Compound & System & Functional & Remark & log10 of the forward rate constant in s⁻¹ at 200 °C & log10 of the forward rate constant in s⁻¹ at 300 °C & log10 of the forward rate constant in s⁻¹ at 400 °C & log₁₀(k_−1/s⁻¹), reverse step, per site with θ = 1 for each reacting adsorbate, T = 300 °C \\
\hline
CH$_{3}$CH$_{2}$OH* dissociation to CH$_{3}$CHOH* + H* on PF$_{3}$/Ru(0001) with 2.9 PF$_{3}$ species/nm² & surface cell area 1.02 nm² & harmonic transition-state theory on optB88-vdW//rev-vdW-DF2 & the same calculation in rev-vdW-DF2 missed its lab check on clean surfaces' barriers & 5.5 & 6.7 & 7.6 & 6.5 \\